Si vacancy with added 2 H near the interface of pseudomorphic Si0.75Ge0.25 on Si(001), 3.4 Å into the Si from interface 1
functional: DFT-HSE06
remark: one site in one model; shallow levels aren't counted
stable charge with the Fermi level at the VBM of Si0.75Ge0.25: 0.00 e
stable charge with the Fermi level at the CBM of Si0.75Ge0.25: -1 e

a Si vacancy near the interface of SiO2 on Si0.75Ge0.25(001) strained to Si, 0.9 Å into the Si0.75Ge0.25 from interface 1
functional: HISS
remark: one site in one model; shallow levels aren't counted; the defect moves or rebonds away from this site; includes a wider rearrangement of the stack
stable charge with the Fermi level at the VBM of Si0.75Ge0.25: 0.00 e
stable charge with the Fermi level at the CBM of Si0.75Ge0.25: -1 e